## Cu solute atom in the Σ7 (321)/[1̄11] symmetric tilt GB in face-centred cubic Ir, substitutional at an Ir site 2.5 Å from the GB plane, one solute per 0.83 nm²
r2SCAN results
remark: this method missed its lab check
segregation energy from a substitutional site in bulk Ir (negative if bound): -0.11 eV

## Ge–Ge bond cleavage in GeH(SiH₃)₂-GeH₃ (SiGe cluster model) by H2O in aqueous solution, neat H₂O, direct path not via an adduct, 3 added explicit H₂O
PBE0-D3(BJ)/SMD//B3LYP-D4 results
remark: this method missed its lab check; ωB97M-V's barriers for Ge and SiGe are far above those from measured etch rates
Gibbs energy barrier at 25 °C (largest rise from the reactants or any minimum reached first): 184.9 kJ/mol
log10 of the Eyring rate per bond in s⁻¹ (25 °C, in pure water): -19.6

## wurtzite GaN, N-N pair (Nᵢ–Nᵢ), minimum-energy configuration at every charge state
DD-r2SCAN results
remark: not checked against measurements
relaxation volume (charge +2, Fermi level at the valence band top): 20.4 Å³
relaxation volume (charge +2, Fermi level at the conduction band bottom): 32.5 Å³
slope of the formation energy with tensile biaxial strain in the (001) plane (charge +2, Fermi level at the valence band top): -647 meV/%
slope of the formation energy with tensile strain under uniaxial stress along [100] (charge +2, Fermi level at the valence band top, minimum over orientations): -286 meV/%
slope of the formation energy with tensile strain under uniaxial stress along [100] (charge +2, Fermi level at the valence band top, maximum over orientations): -80 meV/%

## interstitial H in amorphous In-Ga-Zn oxide (In:Ga:Zn = 1:2:1), mean over samples, Fermi level at the conduction band minimum, against ½H2
HSE06 (relaxed in HSE06) results
remark: a learned potential made the glass; not checked against measurements
formation energy at the most stable site (charge +1): -0.84 eV
formation energy at the most stable site (charge -1, counting only the hydride at -1): 0.39 eV

## bcc Mo(110)/melt-quenched TaN/bcc Mo(110) junction with a TaN thickness of about 15 Å, small samples, N = 3, lowest-energy one taken, film stack named from the bottom layer upward, close-packed directions parallel
PBEsol results
remark: the same calculation in r2SCAN missed its lab check; a learned potential made the glass
rigid work of separation (at the weakest rigid cut): 5.03 J/m²
relaxed work of separation (at the weakest rigid cut): 3.59 J/m²
rigid work of separation (between the lower Mo and the TaN): 5.53 J/m²
rigid work of separation (between the TaN and the upper Mo): 6.17 J/m²

## aq. HO₂⁻ oxidation of Si(SiH₃)₂(OH)-SiH₃ (Si-Si bond, Si cluster model), 1 further explicit water, etchant at 1 mol/L, multistep oxidation
PBE0-D3(BJ)/SMD//B3LYP-D4 results
remark: this method missed its lab check; with so few waters the separated reactants lie too high, so the etchant seems too reactive
Gibbs energy barrier at 25 °C (largest rise from the reactants or any minimum reached first): 33.8 kJ/mol
log10 of the Eyring rate per bond in s⁻¹ (25 °C, 1 mol/L of etchant): 6.9

## Cl-covered Si0.5Ge0.5(001)-2×1, strained to the lattice of Si (−2.0%), reaction SiH4(g) + Cl* → H* + SiH3Cl(g) (exchange with a surface group; the two bonds swap partners) at a surface Si atom, 2.36 nm² cell
rev-vdW-DF2//r2SCAN+rVV10 results
remark: not checked against measurements; one random arrangement of the alloy
activation barrier (from the adsorbed state): 1.42 eV
transition-state energy (relative to the separated reactants): 1.30 eV
reverse barrier (from the adsorbed products): 1.32 eV
overall barrier (largest rise from any state to a later one, desorption included): 1.42 eV

## the Σ3 (11-1)/(-1-15)[1-10] asymmetric tilt grain boundary in rock-salt MgO
HSE06 results
remark: from thin grains and few k-points, so it can be tenths of an eV off; the two grains' band edges are offset, which narrows the gap
calculated band gap: 4.42 eV
highest occupied level relative to the bulk valence band maximum: 0.11 eV
lowest empty level relative to the bulk conduction band minimum: -1.49 eV

## third transition state in the aqueous cleavage of the Zr-O bond of Zr(OH)3-OZr(OH)3 (a cluster model of ZrO2) by H2O2 (keeping its O-O bond), 3 further explicit waters, etchant at 1 mol/L, a path on which the metal first binds the new group; at this point: Zr-O forms and 3 H transfers
B3LYP-D4/C-PCM results
Zr-O distance (bond to the leaving group): 2.004 Å
magnitude of the imaginary frequency: 1109 cm-1
Zr-O distance (forming bond): 2.258 Å
angle between the forming bond and the bond to the leaving group: 98 degrees

## pristine NiAl(110), surface Al atom (bonded to 6 Ni and 4 Al, and to O of the adsorbate; level with the adsorbate-free surface's top heavy atom; one of 2 alike) beside reacted H2O2 (split into 2 × OH (on Al and Ni)), adsorption density 1.08 nm⁻²
r2SCAN ΔSCF on r2SCAN+rVV10 geometries results
remark: its lab check passed, but had no case like this; other products may be lower
core-level Al 2p3/2 binding-energy shift (relative to the substrate's own line): 0.49 eV
initial-state part of the Al 2p3/2 shift (relative to the substrate's own line): 0.63 eV
final-state (screening) part of the Al 2p3/2 shift (relative to the substrate's own line): -0.14 eV

## *Al(CH₃)₃Br → *Al(CH₃)₃ + *Br over Mo(110)
harmonic transition-state theory on rev-vdW-DF2 results
remark: this method missed its lab check on barriers; an adsorbate has partly split; a pose with a barely broken bond is lower; the path may rise further; only an estimate, as no saddle converged; further bonds break past the saddle
log10 of the forward rate constant in s⁻¹ (200 °C): 11.8
log10 of the forward rate constant in s⁻¹ (300 °C): 11.8
log10 of the forward rate constant in s⁻¹ (400 °C): 11.8

## single Co atom adsorbed on clean TiC(100)
r2SCAN+rVV10 results
remark: this method missed its lab check on barriers
hopping diffusion barrier in the easiest direction: 0.118 eV